K2ThMo3O12 [C2/c]; r²SCAN; magnitude of e²qQ/h at the Th site: 1305 MHz; highest zero-field quadrupole resonance frequency of the Th nuclei: 347 MHz
Mn₂SbAs [P6̄m2]; r²SCAN; magnitude of e²qQ/h at the Sb site: 12.8 MHz; highest zero-field quadrupole resonance frequency of the Sb nuclei: 3.83 MHz; V_zz(As): 2.56 ×10²¹ V/m²; As-site field-gradient asymmetry parameter: 0.00; magnitude of e²qQ/h at the As site: 19.3 MHz; highest zero-field quadrupole resonance frequency of the As nuclei: 9.64 MHz